Computed values

Formula	Symmetry	Method	Electronic density of states near the Fermi level (within about 0.4 eV) [states/eV per atom]	ScHfBi–ScHfAs mixing energy (P4/nmm endmembers as reference) [meV atom⁻¹]
Sc4Hf4Bi3As	I4mm	r2SCAN	0.750	30.25